Computed values

At the r2SCAN+rVV10 level, the reaction O-H* + AlMe3 → O-AlMe2* + CH4 (first ligand exchange) on hydroxylated β-Ga2O3(010) with 5.8 terminal and 5.8 bridging OH/nm² (1.37 nm² cell) shows a TS distance between the H and C atoms that become bonded of 1.39 angstrom, a TS distance between the Al and O atoms that become bonded of 3.21 angstrom, a TS bond length of the O–H bond that is cleaved of 1.25 angstrom, a TS bond length of the Al–C bond that is cleaved of 2.16 angstrom and a lower-bound estimate of the transition structure's imaginary frequency of 1047 1/cm.
At the r2SCAN+rVV10 level, the reaction O-H* + SnMe(NMe2)3 → O-Sn(NMe2)3* + CH4 (first ligand exchange) on hydroxylated rutile SnO2(110), with 4.7 terminal OH and 4.7 bridging OH per nm² (1.29 nm² cell) (remark: sensitive to the slab's thickness) shows a TS distance between the H and C atoms that become bonded of 1.46 angstrom, a TS distance between the Sn and O atoms that become bonded of 2.16 angstrom, a TS bond length of the O–H bond that is cleaved of 1.20 angstrom, a TS bond length of the Sn–C bond that is cleaved of 2.43 angstrom and a lower-bound estimate of the transition structure's imaginary frequency of 1125 1/cm.
At the r2SCAN+rVV10 level, the reaction Sn-O-H* + InMe3 → Sn-O-InMe2* + CH4 (next cycle's ligand exchange; following O-H* + SnCl4 → O-SnCl3* + HCl and then O-SnCl3* + H2O → O-SnCl2(OH)* + HCl and then O-SnCl2(OH)* + H2O → O-SnCl(OH)2* + HCl and then O-SnCl(OH)2* + H2O → O-Sn(OH)3* + HCl; the grafted Sn is bonded to one O and one OH of the surface) on α-cristobalite SiO2(101) with 4.9 single silanols per nm² (1.63 nm² cell) (remark: other bonds change too; the starting surface has a lower form) shows a saddle-point distance R(H···C) of the bond formed in the reaction of 1.42 angstrom, a saddle-point distance R(In···O) of the bond formed in the reaction of 3.24 angstrom, a TS bond length of the scissile O-H bond of 1.22 angstrom, a TS bond length of the scissile In-C bond of 2.40 angstrom and a lower bound on the imaginary barrier frequency ω‡ of 1050 1/cm.
At the r2SCAN+rVV10 level, the reaction O-H* + O-AlMe2* → (O)2AlMe* + CH4 (later ligand exchange; following O-H* + AlMe3 → O-AlMe2* + CH4; the grafted Al is bonded to two O and one OH of the surface) on hydroxylated monoclinic HfO2(001), with 7.6 bridging OH per nm² (1.06 nm² cell) shows a saddle-point distance R(H···C) of the bond formed in the reaction of 1.39 angstrom, a TS bond length of the scissile O-H bond of 1.22 angstrom, a TS bond length of the scissile Al-C bond of 2.15 angstrom and a lower bound on the imaginary barrier frequency ω‡ of 1066 1/cm.